PBEsol gives the (11-20) surface of SrAlSnH (P3m1) (6.7 Å film) a surface energy σ of 0.85 J m⁻².
LDA gives Pb substituting for Sb in SbVS4 (P-6m2) (1 in 4) (remark: doubtful: it includes the strain energy of another functional's geometry) a substitutional energy of 0.27 eV.
r2SCAN gives a (110) film of GaP (~10 Å thick) a theoretical band gap Eg of 1.22 eV.
HSEsol predicts that trigonal W₃MoSe₆Te₂ (#156) has a theoretical widest DOS gap near the Fermi level EF of 0.774 eV and a theoretical highest occupied to lowest unoccupied eigenvalue gap of 0.774 eV.
WC gives a (100)-oriented surface of N-melilite La₂Si₃N₄O₃ (film thickness 3.9 Å) an ionization energy of 4.51 eV.
r2SCAN predicts that rhombohedral Ca₃AsPO₈ (#160) (remark: doubtful: the cell and its end members may not have kept one structure) has a mixing enthalpy with respect to R3̄m Ca₃P₂O₈ and R3̄m Ca₃As₂O₈ of 11.22 meV/atom.
PBE predicts that Si4SnGe3 (P21/m) has a ΔEf of 0.08 eV atom⁻¹.
PBEsol predicts that the (10-10) surface of MgGdGa (P-62m) (18.8 Å film) has a largest local magnetic moment (spin contribution) of 7.051 μB.
HSE06 gives a sheet of Y₃I₂Cl an E_vac − EF of 4.37 eV.
PBE+U gives N at the O position in cubic Sr₂TiMnO₆ (#225) (substitution level 1/24) (remark: not the ground state) a total spin magnetic moment of the cell of 11 μB and a largest local magnetic moment (spin contribution) of 2.722 μB.
PBEsol predicts that H substituting for O (3-fold site) in monoclinic ZrO2 (P21/c) (1 in 16) has a substitutional energy of 5.47 eV.
PBEsol predicts that a neutral N vacancy (next to 3 Si) in Ge3Si3N8 (P-6) (28-atom cell) has an average outward relaxation of the first-neighbor shell around the defect of -0.084 Å and a maximum host-atom displacement of 0.088 Å.
PBE gives a (110)-oriented surface of tetragonal HfTiO₄ (#109) (film thickness 9.4 Å) an ionization energy of 7.55 eV.
r2SCAN gives a (101̄1)-oriented surface of ilmenite NiTiO₃ (#148) (film thickness 8.4 Å) a largest local magnetic moment (spin contribution) of 1.627 μB.
r2SCAN gives Mo substituting for Nb (next to 6 N) in TaNb2CN2 (P3m1) (1 in 8) a cell length a of 2.973 Å, a c-axis length of 8.606 Å, a doped-site bond distance d_avg, averaged over the 6 nearest neighbours of 2.203 Å and a volume change per atom of -0.619 %.
SevenNet-l3i5 (machine-learned potential) gives monoclinic Al₂PSb (#8) a VRH shear modulus G of 27.64 GPa, a Young's modulus E in the Hill approximation of 71.66 GPa, a C11 of 96.98 GPa, a C12 of 37.55 GPa, a C13 of 39.09 GPa and a C33 of 103.1 GPa.